Computed values

[r2SCAN on HSE06 geometries] m-ZrO2, Ta-Ga pair (Ta_Zr–Ga_Zr), charge -1, spin 1/2, about C1 symmetry, nucleus: Zr with 7 O at 2.04 to 2.28 Å, 3.42 Å from the atom with the most spin (remark: hardly checked against measurements for such a metal; the isotropic part is numerically unsure by about 3 MHz; the isotropic part lacks core polarization; in a test radical the isotropic part was over 25% off the all-electron value): ⁹¹Zr isotropic hyperfine coupling constant = -10.4 MHz
[HSE06 hybrid DFT] ZrSiO4 (space group I41/amd), Al on Si's site next to interstitial H, charge -1, spin 1/2, about C1 symmetry, nucleus: Zr with 8 O at 2.17 to 2.34 Å and 1 H at 2.49 Å, with the most spin (remark: hardly checked against measurements for such a metal; this charge is never the stable one; much of the isotropic part may be the PAW potential's error; the isotropic part is numerically unsure by about 3 MHz; the orbital term is left out, and may be large; the isotropic part lacks core polarization): ⁹¹Zr isotropic hyperfine coupling constant = 157 MHz
[PBEsol on HSE06 geometries] HfZrO4 (space group Pc), Ga on Hf's site next to Ti on Hf's site, polar orthorhombic phase, Hf and Zr in alternate (001) planes, charge 0, spin 1/2, about C1 symmetry, nucleus: Zr with 7 O at 2.03 to 2.25 Å, 2.18 Å from the atom with the most spin (remark: hardly checked against measurements for such a metal; a lower, rearranged state exists; the isotropic part is numerically unsure by about 3 MHz; the isotropic part lacks core polarization): ⁹¹Zr isotropic hyperfine coupling constant = 4.17 MHz